Computed values

r2SCAN gives CrZrSi (P4/nmm) an avg. Im ε_inter for λ from 800 to 2500 nm of 28. HSE06 gives NpSrLi2Br8 (P-1) a theoretical band gap of 2.86 eV.